Crystal & Symmetry & Method & Remark & net magnetization [μB per atom] \\
\hline
Ga$_3$V$_{12}$Ge & Pmmm, #47 & r²SCAN & - & 0.34 \\
In$_7$Pd$_3$ & Im$\bar{3}$m, #229 & r²SCAN & - & 0.00 \\
BiLa$_3$O$_6$ & R$\bar{3}$, #148 & r²SCAN & - & 0.00 \\
Al$_3$Ti$_3$C$_5$ & P6$_3$/mmc, #194 & r²SCAN & - & 0.00 \\
Zn$_2$Au$_4$Ag$_5$ & P2/m, #10 & r²SCAN & - & 0.00 \\
K16YBi7Cl40 & Cm & HSEsol & - & 0.00 \\
N48 Ta24 Tl1 Y7 & Cm, #8 & r²SCANh & - & 0.00 \\
Ta$_8$Ti$_7$SrC$_{16}$ & P$\bar{1}$, #2 & PBEsol & - & 0.00 \\
B2C18O4F12 & P21/c & r²SCAN+rVV10 & - & 0.00 \\
IrMgO$_4$ & Cmmm, #65 & r²SCAN & - & 0.17 \\
SnCu$_8$Sr$_7$O$_{16}$ & C2, #5 & r²SCAN+U & the magnetic order is undecided & 0.02 \\
Al$_8$Fe$_4$Zr & I4/mmm, #139 & r²SCAN & - & 0.49 \\
Cu24P7NSe16S16 & Cm & HSEsol & - & 0.00 \\
Ti4PbC3 & P63/mmc & r²SCAN+rVV10 & - & 0.00 \\
SnZnCaS$_4$ & Fdd2, #43 & r²SCAN & - & 0.00 \\
La$_5$C$_2$I$_9$ & P$\bar{1}$, #2 & r²SCAN & - & 0.00 \\